DFT results

Task: estimate the DFT (PBEsol) result for BeCd2Se2Te [P3m1, no. 156].
Answer: average electron effective mass 0.10 m_e

Task: estimate the DFT (PBEsol) result for CdHgZn2S4 [I-42m, no. 121] (-2% axial strain in the [001] direction).
Answer: energy difference ΔE with respect to the unstrained lattice 1.131 meV atom⁻¹ and uniaxial stress σ (positive in tension) -0.776 GPa

Q: What does DFT (LDA) give for In3GaN4 [R-3m, no. 166]?
A: The calculated band-gap energy is 0.35 eV.

Task: estimate the DFT (PBEsol) result for CuSi [Immm].
Answer: transverse wave speed cT in a polycrystalline solid 3.122 km s⁻¹ and θD from elastic constants 434.9 K

Q: What does DFT (PBEsol) give for Zr8C4O [P-4m2, no. 115] (+1.5% (001) biaxial strain)?
A: The density of states within about 0.4 eV of the Fermi energy is 0.565 states/eV per atom, the energy difference ΔE with respect to the unstrained lattice is 8.148 meV atom⁻¹ and the mean in-plane stress σ∥ (positive = tensile) is 5.649 GPa.

Task: estimate the optB86b-vdW result for SrScAg2Ga2 [P-3m1] (+0.75% uniaxial strain along [0001]).
Answer: mean atomic volume 21.9 Å3/atom

Task: estimate the mBEEF result for AlAuB4 [P6/mmm].
Answer: formation enthalpy 0.24 eV per atom

Q: What does MACE-MPA-0 (machine-learned potential) give for Ca2Co2O5 [P4/mmm] (remark: not the ground state)?
A: The C11 is 125.2 GPa, the C12 is 160.8 GPa, the C13 is 64.87 GPa, the C33 is 137.5 GPa and the C44 is 30.21 GPa.

Q: What does DFT (LDA) give for Ca3IrO6 [Fm-3m]?
A: The net magnetization is 0.00 μB per atom.

Task: estimate the hybrid DFT (HSE06) result for dizirconium silicide [I4/mcm, no. 140] (-1.2% axial strain in the [110] direction).
Answer: density of states within about 0.2 eV of the Fermi energy 0.281 states/eV per atom

Q: What does DFT (PBEsol) give for RhNi4 [I4/mmm] (-1% biaxial strain in the (001) plane)?
A: The density of states within about 0.2 eV of the Fermi energy is 1.602 states/eV per atom, the spin polarization near the Fermi level is -53.39 %, the largest local spin magnetic moment μ_spin is 0.663 μB, the orbital moment of the most magnetic element is 0.049 μB, the energy difference ΔE with respect to the unstrained lattice is 2.085 meV atom⁻¹ and the mean in-plane stress σ∥ (positive = tensile) is -3.028 GPa.

Q: What does DFT (PBEsol) give for KMgBiCl6 [P312, no. 149] (pressure: 3 GPa)?
A: The mean atomic volume is 25.8 Å3/atom.

Task: estimate the DFT (PBEsol) result for MgHgZnS3 [P3m1, no. 156].
Answer: θD from elastic constants 243.4 K

Task: estimate the DFT (LDA) result for ScHfNO2 [I2_12_12_1, no. 24] (+2% (001) biaxial strain).
Answer: reciprocal of the direction-averaged inverse hole effective mass 0.937 m_e

Task: estimate the DFT (r2SCAN) result for a nanosheet of ZrSnSSe3 (uniaxial ΔL/L0 = -1% along the in-plane direction orthogonal to a shortest lattice vector) (remark: doubtful).
Answer: maximum distance from Sn to its first-shell neighbors 2.824 Å

Q: What does DFT (PBEsol) give for LaY2Co4Ga2 [C2/m] (+1.5% uniaxial strain along [001])?
A: The net magnetization is 0.08 μB per atom.